Crystal; Symmetry; Method; Remark; Mixing enthalpy with respect to Pm3̄m LaPb₃ and Pm3̄m LaPd₃ [meV/atom]
PbPd₂La; P4/mmm; rSCAN; doubtful: it includes the strain energy of another functional's geometry; 140.4